First-principles data

r2SCAN predicts that Tl3NbO4 (Imm2) has a volume of 21.4 Å³ per atom.